At the transition-state theory on HSE06-D3(BJ)//r2SCAN+rVV10 level, the reaction [CHO2]* + HfCl4 → Cl* + [CHO2]HfCl3 at a full inhibitor layer of HCOOH (bound by HCOOH + OH* → CHO2* + H2O; 4.1 per nm²) on a-SiO2 (4.1 OH/nm²) (cell footprint 1.45 nm², gas pressure set to 10 Pa) (remark: not checked against measurements; from a constrained structure, not a true saddle; one patch of a glass that a learned potential made; the slab has a lower form; with estimated vibrations) shows an Arrhenius activation energy referenced to the adsorbed state at 250 °C of 1.43 eV, a log10[k(250 °C)/s⁻¹] for the adsorbed precursor state reacting of -0.7, a log10 kr (reverse reaction, kr in s⁻¹) at 250 °C of 3.2 and a log10 of the reaction probability per impingement at T = 250 °C of -6.2.
At the transition-state theory on HSE06-D3(BJ)//r2SCAN+rVV10 level, MoO2Br2 adsorbed on amorphous HfO2 with 6.7 OH per nm² (1.19 nm² cell, gas at 10 Pa) (remark: not checked against measurements; one patch of a glass that a learned potential made) shows a lg θeq for molecular adsorption at 250 °C, with no reactions considered of 0.0.
At the r2SCAN level, a Zn atom (neighbours O at 1.80, 1.85 and 1.99 Å; nearest metal Zn at 2.85 Å; 2.4 Å from the defect) at an O vacancy (charge +2; the missing O was bonded to 2 In, 1 Ga and 1 Zn; nearest metals In at 2.3 Å, Zn at 2.4 Å, In at 2.4 Å, Ga at 2.7 Å and Zn at 3.2 Å) in InGaZnO4 (amorphous, quench rate = 3 K/ps) (remark: not checked against measurements; a learned potential made the glass; without the cell's charged background, about 0.2 eV higher per unit of positive charge; with the core hole its sign may differ) shows an initial-state ΔBE(Zn 1s) vs. the Zn mean in the defect-free film of 1.50 eV and a Zn 1s BE shift (initial state only, same atom, defective minus pristine) of 1.38 eV.
According to RPBE ΔSCF on r2SCAN+rVV10 geometries, a surface Ru atom (bonded to H and 9 Ru, and to Al of the adsorbate; 1.2 Å below the adsorbate-free surface's top heavy atom; one of 2 alike) beside reacted AlH3(NMe3) (split into C3H11AlN (on O and Ru) and H (on Ru)) on (2×2)-O/Ru(0001) (0.25 ML, hcp hollow) (surface concentration Γ = 0.99 nm⁻²) (remark: its lab check passed, but had no case like this; other products may be lower) has an EB(Ru 3d5/2) (EF = 0, calibrated to one experimental line) of 279.73 eV and a XPS chemical shift of Ru 3d5/2 from the substrate component of -0.27 eV.
At the PBEsol level, 9R Li (remark: not checked against measurements) shows a SF, summed over both spins of 31.8 Å⁻², an average Fermi velocity of 8.33 ×10⁵ m/s and a density of states at the Fermi level of 0.513 states/(eV atom).
According to detailed balance with unit sticking on r2SCAN+rVV10//rev-vdW-DF2, adsorbed SiF2I2 on silicon-terminated MoSi2(10-11) (hexagonal polymorph) (remark: the same calculation in rev-vdW-DF2 missed its lab check on binding energies) has a log10 of the desorption rate constant in s⁻¹ at 200 °C of 11.7, a log10 of the desorption rate constant in s⁻¹ at 300 °C of 12.5 and a log10 of the desorption rate constant in s⁻¹ at 400 °C of 13.1.
At the DD-PBE0 on HSE06 geometries level, the gold interstitial in c-Si (charge 0, spin 1/2, about Td symmetry, nucleus: Si with 4 Si at 2.34 to 2.35 Å, 4.83 Å from the atom with the most spin, mean of 4 alike) (remark: this charge is never the stable one; probably depends on the cell's size; the isotropic part lacks core polarization) shows an isotropic ²⁹Si hyperfine parameter A_iso of -64.8 MHz and an anisotropic part b of the silicon-29 hyperfine interaction (where A∥ = a + 2b) of -3.58 MHz.
At the harmonic transition-state theory on optB88-vdW//rev-vdW-DF2 level, the reaction Al(EtCp)* → Al* + (EtCp)* on Al/Ni-terminated NiAl(110) (remark: the same calculation in rev-vdW-DF2 missed its lab check on barriers) shows a log10 k_fwd (s⁻¹) at 200 °C of -4.8, a log10 k_fwd (s⁻¹) at 300 °C of -1.6, a log10 k_fwd (s⁻¹) at 400 °C of 0.6, a log10 of the reverse reaction rate per site in s⁻¹ at unit coverages and 300 °C of 10.8 and a log10 γ at 300 °C, γ = reaction probability per gas-surface collision of 0.0.
According to RPBE, W cluster with 3 atoms on Mo(110) (minimum-energy configuration found, non-reacted with the surface) (remark: the same calculation in r2SCAN+rVV10 missed its lab check) has a per-atom dissociation energy of the supported cluster into isolated adatoms of 0.33 eV, a detachment energy of one atom to an isolated adatom of 0.54 eV, an energy per atom relative to the bulk metal of 1.24 eV and a per-atom atomisation energy of the adsorbed cluster into gas-phase atoms, leaving the clean slab of 6.42 eV.
According to LAK on r2SCAN geometries, an O atom (bonded to 4 In at 2.13 to 2.40 Å) in amorphous multicomponent oxide with In, Ga and Zn cations in a mole ratio of 2:1:1 (melt-quench model no. 7, without defects) (remark: such values missed their lab check; a learned potential made the glass) has an electric quadrupole coupling constant C_Q of the O-17 nucleus of 1.17 MHz.
According to r2SCAN ΔSCF, a nitrogen vacancy defect paired with a carbon atom occupying a nitrogen lattice site in beta-Si3N4 (charge 0, on the N site with 3 Si at 1.73 Å and the N site with 3 Si at 1.73 to 1.74 Å, atom: N with 3 Si at 1.70 to 1.75 Å, 2.9 Å from the defect) (remark: such values missed their lab check) has a N 1s core-level shift relative to the same site in the perfect crystal of 0.23 eV, a N 1s XPS chemical shift vs. the mean of all nitrogen sites in the defect-free crystal of 0.33 eV, an initial-state N 1s binding-energy shift with respect to the corresponding site in the pristine crystal of 0.33 eV and a ΔEB(N 1s) due to final-state effects (vs. the same site in the pristine host) of -0.10 eV.